Sb on Si's site near the interface of pseudomorphic Si0.75Ge0.25 on Si(001), 2.1 Å into the Si0.75Ge0.25 from interface 1, at a site bonded to 4 Si, Fermi level at the VBM of Si0.75Ge0.25, against rhombohedral Sb and Si
functional: r2SCAN
remark: one site in one model; not checked against measurements
ΔH$_{f}$ (q = +1): 0.60 eV

O interstitial near the amorphous Al$_{2}$O$_{3}$/bixbyite In$_{2}$O$_{3}$(001) interface, 2.7 Å into the amorphous Al2O3 from interface 2, bonded to 1 Al + 1 In + 1 O at charge +2, bonded to 2 Al + 2 In at charge -2, Fermi level at the VBM of bixbyite In2O3, against O2 molecules
functional: HSE06
remark: one site in one model; not checked against measurements
ΔH$_{f}$ (q = 0): 0.83 eV

near-interface oxygen interstitial in a-Al$_{2}$O$_{3}$/ML-MoS$_{2}$, 2.1 Å into the amorphous Al2O3 from interface 1, bonded to 1 Al + 1 O at charge +2, bonded to 2 Al + 1 H at charge -2, Fermi level at the VBM of monolayer MoS2, against O2 molecules
functional: HSE06+D3(BJ)
remark: one site in one model; not checked against measurements
ΔH$_{f}$ (q = 0): 1.11 eV

Zr(N(CH3)2) adsorbed on Al-terminated D023-ZrAl3(110)
functional: RPBE//rev-vdW-DF2
remark: the same calculation in rev-vdW-DF2 missed its lab check
E$_{f}$ (vs. Zr(s), CH$_{4}$(g), NH$_{3}$(g), H$_{2}$(g)): 1.37 eV

In_As close to the HfO$_{2}$–InAs(001) interface, InAs In-terminated, 8.2 Å into the InAs from interface 1, the upper cation-terminated (001) face of InAs against HfO2, at a site bonded to 4 In, Fermi level at the VBM of InAs, against tetragonal In and grey As
functional: r2SCAN
remark: one site in one model; includes a wider rearrangement of the stack; not checked against measurements
ΔH$_{f}$ (q = +3): 2.95 eV

interstitial O near the a-HfO$_{2}$/a-InGa$_{3}$Zn$_{2}$O$_{8}$ interface, 0.7 Å into the amorphous HfO2 from interface 1, bonded to 1 O at charge +2, bonded to 2 Hf + 2 Zn at charge -2, Fermi level at the VBM of amorphous InGa3Zn2O8, against O2 molecules
functional: r2SCAN
remark: one site in one model; includes a wider rearrangement of the stack; not checked against measurements
ΔH$_{f}$ (q = -1): 1.95 eV
ΔH$_{f}$ (q = -2): 2.73 eV

CH2 adsorbed on Ir(111) precovered with 1.9 (MeCp) per nm², 1.61 nm² cell
functional: optB88-vdW//rev-vdW-DF2
remark: the same calculation in rev-vdW-DF2 missed its lab check on clean surfaces; an adsorbed state may be short-lived
formation energy w.r.t. CH$_{4}$(g) + H$_{2}$(g): 0.77 eV

an As vacancy near the interface of Al2O3 on In-terminated InAs(001), 8.2 Å into the InAs from interface 2, the lower cation-terminated (001) face of InAs against Al2O3, at a site bonded to 4 In, Fermi level at the VBM of InAs, against grey As
functional: r2SCAN
remark: one site in one model; includes a wider rearrangement of the stack; not checked against measurements
ΔH$_{f}$ (q = -3): 5.07 eV

Si on C's site near the interface of nitrided SiO2 on the polar faces of 4H-SiC, 0.4 Å into the 4H-SiC from interface 2, the C face, (000-1), of 4H-SiC against nitrided SiO2, at a site bonded to 1 O + 3 Si, Fermi level at the VBM of 4H-SiC, against Si and graphite
functional: HSE06
remark: one site in one model; includes a wider rearrangement of the stack; not converged with the cell's size; not checked against measurements
ΔH$_{f}$ (q = +2): 0.24 eV

atomic Ti adsorbed on Al-terminated γ-TiAl(110) precovered with 17.5 Al per nm², 1.37 nm² cell
functional: optB88-vdW//rev-vdW-DF2
remark: the same calculation in rev-vdW-DF2 missed its lab check on clean surfaces
formation energy referenced to solid Ti: 0.89 eV
adsorption energy difference from the bare surface (positive if weaker): 0.32 eV

CH$_{2}$NCH$_{2}$ on the (001) face of Al/Cu-terminated η2-CuAl in the b < c < a setting
functional: rev-vdW-DF2
remark: this method missed its lab check
formation energy w.r.t. CH$_{4}$(g) + NH$_{3}$(g) + H$_{2}$(g): 1.47 eV

oxygen vacancy near the a-La$_{2}$O$_{3}$/a-SiO$_{2}$ interface, 4.9 Å into the amorphous La2O3 from interface 2, at a site bonded to 4 La, Fermi level at the VBM of amorphous La2O3, against O2 molecules
functional: HSE06
remark: one site in one model; not checked against measurements
ΔH$_{f}$ (q = +1): 2.24 eV
ΔH$_{f}$ (q = 0): 6.46 eV

Pt(CH3)3Cp adsorbed on Si-terminated PtSi(011) (axes b < a < c) precovered with 5.7 Cl per nm², 1.58 nm² cell
functional: rev-vdW-DF2
remark: this method missed its lab check on clean surfaces
formation energy (against Pt(CH3)3Cp(g)): -0.43 eV

CH$_{3}$O adsorbed on a Ru(0001) slab already carrying 1.9 chd per nm², 1.59 nm² cell, chd: 1,3-cyclohexadiene
functional: RPBE//rev-vdW-DF2
remark: the same calculation in rev-vdW-DF2 missed its lab check on clean surfaces
formation energy w.r.t. CH$_{4}$(g) + H$_{2}$O(g) + H$_{2}$(g): 1.43 eV

Al(CH$_{3}$)$_{2}$ on Al-terminated Al$_{3}$Ta(110) with 3.6 preadsorbed N(CH$_{3}$)$_{2}$ per nm², 1.4 nm² cell
functional: RPBE//rev-vdW-DF2
remark: the same calculation in rev-vdW-DF2 missed its lab check on clean surfaces; the layer rearranges into a higher form than its reference, and a lower one may exist
formation energy referenced to solid Al and gas-phase CH$_{4}$ and H$_{2}$: 1.93 eV
adsorption energy difference from the bare surface (positive if weaker): 0.65 eV

Al$_{2}$O$_{3}$/Si(001) interface with a nearby oxygen vacancy, 0.5 Å into the amorphous Al2O3 from interface 2, the lower (001) face of Si against Al2O3, at a site bonded to 1 Al + 1 Si, Fermi level at the VBM of Si, against O2 molecules
functional: r2SCAN
remark: one site in one model; includes a wider rearrangement of the stack; not converged with the cell's size; a lower structure may be missing; not checked against measurements
ΔH$_{f}$ (q = +2): 6.06 eV